Calculated properties

With optPBE-vdW, we obtain for TeSe2 (space group C2) (-0.8% uniaxial strain along [010]) (remark: doubtful: it relaxed to a cell whose proportions differ from the given one's by over 8%) a lowest q = 0 optical phonon frequency ν_opt (minus sign if imaginary) of 99.77 cm⁻¹. With AM05, we obtain for Ba2ScFeO6 (space group Fm-3m) (remark: not the ground state) a net magnetic moment μ of 0.30 μB per atom. With PBEsol, we obtain for Ti4Ru3Al (space group P4/mmm) (remark: without LO-TO splitting) a highest-frequency Γ mode without LO–TO splitting of 343 cm⁻¹. Calculations on Cd4Mg2Se5Te (space group P3m1) (at 0.5 GPa) with evGW0@r2SCAN yield a calculated lowest direct bandgap of 1.408 eV. Calculations on Cr2Fe3CoGa2C2 (space group Fmmm) with r2SCAN yield an E_form of 0.02 eV/atom. Calculations on MoPd6Zn (space group P4/mmm) with r2SCAN yield an a of 3.885 Å, a lattice parameter c of 7.785 Å, a ρ of 11.31 g/cm3 and a mean nearest-neighbour distance of 2.730 Å. Calculations on PtRhCuAl3 (space group Pmm2) with HSE06 yield an E_form of -0.46 eV/atom. Calculations on Ga2AlP2As (space group Imm2) (+3% biaxial strain in the (010) plane) with PBEsol (remark: doubtful) yield a direction-averaged optical dielectric constant of 10.97, a directionally averaged lattice thermal conductivity κL at 300 K of 29.21 W/m·K, an isotropic average of the lattice thermal conductivity tensor at 300 K in the absence of isotopic disorder of 29.77 W/m·K and an isotropically averaged refractive index n(λ → ∞) of 3.312.